Q: What does HISS give for an O vacancy with extra NH, near the a-HfO2/a-In2O3 interface (2.0 Å into the amorphous HfO2 from interface 1) (remark: one site in one model; the passivant doesn't stay bonded at the defect; the defect moves or rebonds away from this site; a nearby site is lower; a lower state of another sort isn't counted; includes a wider rearrangement of the stack; the same calculation in HSE06 missed its lab check)?
A: The (+6/+4) charge transition level above the VBM of amorphous In2O3 is 1.69 eV.